Simulation summary

| crystal | case | functional | remark | net Bader charge of the gallium atom in the ground state [e] | Bader atomic charge q(Ga) in the core-hole final state, hole charge counted [e] |
|---|---|---|---|---|---|
| bare GaN (10-10) substrate | surface Ga atom (bonded to 3 N, and to Br of the adsorbate; 0.2 Å below the adsorbate-free surface's top heavy atom) beside intact adsorbed HBr, at a coverage of 1.01/nm² | r2SCAN on r2SCAN+rVV10 geometries | at best metastable, as a reacted form is lower | 1.53 | 1.80 |